a-SiO2 (4.1 OH/nm²), band of the O-H stretch of weakly hydrogen-bonded OH bonded to Si (one mode per cell), 1.5 nm² surface cell by HSE06-D3(BJ) (remark: not checked against measurements; one small patch, and a learned potential made the glass) → integrated IR absorption intensity per cell, polarised along the surface normal 4.9 km/mol
(2×1) Si(001) with H termination everywhere else, band of the antisymmetric As-H stretch of AsH2 bonded to Ge (one mode per cell) at the reacting site after the step AsH3(g) → AsH2* + H* (at the two atoms of one dimer (bare Ge and bare Ge)), 2.4 nm² surface cell by PBEsol (remark: not checked against measurements; the product may have lower forms) → integrated IR absorption intensity per cell, polarised along the surface normal 3.0 km/mol